Computed values

Calculations on the removal of SiH3 from gaseous Mn(SiH3)(CO)5 to leave Mn(CO)5 with B2GP-PLYP-D3(BJ)//ωB97X-D3(BJ) (remark: not checked against measurements) yield a bond dissociation energy D_0 of 2.64 eV.

Calculations on the gas-phase dissociation GeMe3(dmp) → GeMe2(dmp) + CH3 (dmp: 3-dimethylaminopropyl) with ωB97M-V//ωB97X-D3(BJ) (remark: not checked against measurements) yield a bond dissociation energy D_0 of 3.40 eV.

Calculations on the gas-phase dissociation InMe(Me-amd) → InMe + Me-amd (Me-amd: N,N'-dimethylacetamidinato) with CCSD(T)//ωB97X-D3(BJ) (remark: not checked against measurements) yield a bond dissociation energy D_0 of 1.98 eV.

Calculations on the gas-phase dissociation YCl2(OtBu) → YCl2 + OtBu with B2GP-PLYP-D3(BJ)//ωB97X-D3(BJ) (remark: not checked against measurements) yield a bond dissociation energy D_0 of 5.20 eV.